First-principles data

Compound & Symmetry & System & Functional & Remark & m$_{loc}$(F), q = +4, PAW-sphere projection [Bohr magnetons] \\
\hline
ferroelectric lithium niobate & R3c & fluorine at an interstitial site & r2SCAN & the spin is unsure; a lower state may be missing; this charge state isn't settled & 0.01 \\